Task: estimate the r2SCAN result for YReFe11 (Imm2).
Answer: ΔHf 0.0 eV atom⁻¹

Task: estimate the r2SCAN result for Li₄AgF₅ (R-3m).
Answer: ΔHf -2.8 eV atom⁻¹

Task: estimate the r2SCAN+rVV10 result for cristobalite-like germanium diselenide (I-42d).
Answer: ΔHf -0.3 eV atom⁻¹
Experiment gives GeSe2 (phase not stated) a formation enthalpy of -93.2 kJ/mol (single crystal, 298.15 K, mean of two discrepant calorimetric methods, uncertainty 12 kJ/mol, fluorine combustion).

Q: What does r2SCAN+U give for spinel CoCr2O4 (Fd-3m)?
A: The ΔHf is -2.1 eV atom⁻¹.
In the lab, it shows a formation enthalpy of -1437.5 kJ/mol (298.15 K).

Task: estimate the r2SCAN+U result for ordered W₀.₅Mo₀.₅O₂ (P2₁/c).
Answer: ΔHf -2.1 eV atom⁻¹

Task: estimate the r2SCAN result for GeSeS (I2₁2₁2₁).
Answer: ΔHf -0.3 eV atom⁻¹

Q: What does r2SCAN give for Ca₃ScAl₈ (R3m)?
A: The ΔHf is -0.4 eV atom⁻¹.

Q: What does r2SCAN give for Zr₂ZnC (Cmcm)?
A: The ΔHf is -0.7 eV atom⁻¹.

Task: estimate the r2SCAN result for Ca₃Ti₂O₇ (Cmc2₁).
Answer: ΔHf -3.4 eV atom⁻¹
As measured, it has a formation enthalpy of -3950.5 kJ/mol (298 K).

Task: estimate the r2SCAN result for CoNiPt₂ (P4/mmm).
Answer: ΔHf -0.1 eV atom⁻¹

Q: What does r2SCAN give for LiSiBO₄ (I-4)?
A: The ΔHf is -2.8 eV atom⁻¹.

Task: estimate the r2SCAN+rVV10 result for CuMnGaSe₃ (Cm).
Answer: ΔHf -0.7 eV atom⁻¹